Calculated properties

short-circuited W(110)/ZrO₂(001)/W(110) capacitor with a polar Pca2_1 film, 8 cation planes thick, bcc W strained to fit the film, abrupt single-domain model, polarization counted from cubic fluorite, with 1 O removed for each outermost cation at its top interface, polarized away from the top interface by PBEsol with a finer k-mesh on r2SCAN+rVV10 geometries (remark: not checked against measurements; includes any change in the interface's reconstruction) → energy relative to the stoichiometric interface (O₂ reference at 0 K, uncorrected) 4.21 eV per O removed